Computed values

Calculations on mobile electrons in SiSe [Cmc21] with HSE06+SOC yield a Seebeck coefficient at 600 K (doping 1e+18 per cm³) of -541 μV/K, a Seebeck coefficient at 600 K (doping 1e+19 per cm³) of -345 μV/K, a Seebeck coefficient at 600 K (doping 1e+20 per cm³) of -166 μV/K and a Seebeck coefficient at 600 K (doping 1e+21 per cm³) of -54 μV/K.